{"compound": "adsorbed iron cluster of 5 atoms on clean TaC(100)", "system": "most stable of the structures adsorbed flat", "method": "r2SCAN+rVV10", "shortest Fe-Fe distance within the cluster [Å]": 2.41, "shortest distance to a surface C atom [Å]": 1.87, "net Bader charge on the cluster [e]": 0.65, "net Hirshfeld spin moment on the cluster [μB]": 15.2, "adhesion energy against the free cluster frozen in this shape (positive if bound) [eV]": 11.74}
{"compound": "a 6-atom Fe cluster on Cu(100)", "system": "lowest flat-lying form", "method": "r2SCAN+rVV10", "shortest Fe-Fe distance within the cluster [Å]": 2.32, "shortest distance to a surface Cu atom [Å]": 2.39, "net Bader charge on the cluster [e]": 1.10, "net Hirshfeld spin moment on the cluster [μB]": 19.2, "adhesion energy against the free cluster frozen in this shape (positive if bound) [eV]": 12.58}
{"compound": "6-atom Fe nanocluster on ML h-BN", "system": "most stable three-dimensional or standing geometry", "method": "r2SCAN+rVV10", "shortest Fe-Fe distance within the cluster [Å]": 2.30, "shortest distance to a surface N atom [Å]": 2.11, "net Bader charge on the cluster [e]": 0.50, "net Hirshfeld spin moment on the cluster [μB]": 18.1, "adhesion energy against the free cluster frozen in this shape (positive if bound) [eV]": 1.02}
{"compound": "adsorbed iron cluster of 3 atoms on clean AlN(10-10)", "system": "most stable three-dimensional or standing geometry", "method": "r2SCAN+rVV10", "remark": "the heaped form may be barely stable, or a saddle", "shortest Fe-Fe distance within the cluster [Å]": 2.30, "shortest distance to a surface N atom [Å]": 2.06, "net Bader charge on the cluster [e]": -0.06, "net Hirshfeld spin moment on the cluster [μB]": 10.0, "adhesion energy against the free cluster frozen in this shape (positive if bound) [eV]": 4.41}